CaCr₂O₄ (Pmma) / DFT-r2SCAN / magnetic moment per atom: 0.00 Bohr magnetons per atom
Mn₄O₅(OH)₃ (Cm) / r²SCAN+U / magnetic moment per atom: 1.00 Bohr magnetons per atom
ScC₃N₅ (P1) / r²SCAN+rVV10 / magnetic moment per atom: 0.00 Bohr magnetons per atom
Ti4Mn2AlC5 (P63/mmc) / DFT-r2SCAN / magnetic moment per atom: 0.00 Bohr magnetons per atom
FeSc₂RuTe₆ (Pc) / r²SCAN+rVV10 / magnetic moment per atom: 0.00 Bohr magnetons per atom
Mn₃Zn₂Ge₅ (Cmmm) / DFT-r2SCAN / magnetic moment per atom: 0.01 Bohr magnetons per atom
GeS3 (Pna21) / DFT-r2SCAN / magnetic moment per atom: 0.00 Bohr magnetons per atom
Ra₂ThO₄ (Pbca) / DFT-HSE06 / magnetic moment per atom: 0.00 Bohr magnetons per atom
CaZr₅C₃ (P1) / DFT-r2SCAN (remark: the magnetic order is undecided) / magnetic moment per atom: 0.01 Bohr magnetons per atom
ZnSi₃P₂ (C2) / LAK / magnetic moment per atom: 0.00 Bohr magnetons per atom
Zr₂GeN₄ (Cmmm) / DFT-r2SCAN / magnetic moment per atom: 0.00 Bohr magnetons per atom
VMn₂Bi₃ (R-3c) / r²SCAN+rVV10 (remark: the magnetic order is undecided) / magnetic moment per atom: 1.70 Bohr magnetons per atom
IrTaO₅ (Cmmm) / r²SCAN+rVV10 (remark: the magnetic order is undecided) / magnetic moment per atom: 0.01 Bohr magnetons per atom
AgGaGe₂As₄ (I-4) / r²SCAN+rVV10 / magnetic moment per atom: 0.00 Bohr magnetons per atom
Ti₃B₄C (P6₃/mmc) / DFT-r2SCAN / magnetic moment per atom: 0.00 Bohr magnetons per atom
Y₇Si₃ (P6₃mc) / DFT-r2SCAN (remark: the magnetic order is undecided) / magnetic moment per atom: 0.24 Bohr magnetons per atom
Co7H (R-3m) / DFT-r2SCAN / magnetic moment per atom: 0.00 Bohr magnetons per atom
MnFe₂NiAl₂ (Amm2) / DFT-PBEsol / magnetic moment per atom: 0.61 Bohr magnetons per atom
TlPb₃Se₃I (Pm-3m) / r²SCAN+rVV10 / magnetic moment per atom: 0.00 Bohr magnetons per atom
Fe₃AsO₆ (Cm) / r²SCAN+U / magnetic moment per atom: 0.00 Bohr magnetons per atom
In₃C₂ (P-1) / DFT-r2SCAN / magnetic moment per atom: 0.00 Bohr magnetons per atom
TiP (F-43m) / DFT-r2SCAN / magnetic moment per atom: 0.00 Bohr magnetons per atom
NaPbNdIrO₆ (P2₁) / DFT-r2SCAN (remark: 4f moments left out) / magnetic moment per atom: 0.00 Bohr magnetons per atom
SiTe₂ (I-42d) / DFT-r2SCAN / magnetic moment per atom: 0.00 Bohr magnetons per atom